Calculated properties

DFT-r2SCAN run on K2ZnSn (Cmcm), temperature: 300 finished: lattice thermal conductivity κL in the c direction at 300 K from the phonon BTE with the r2SCAN functional = 0.97 W/m-K
DFT-r2SCAN run on TlBiHf2(BO3)4 (R-3) finished: modulus of rigidity = 38 GPa, modulus of elasticity in tension = 100 GPa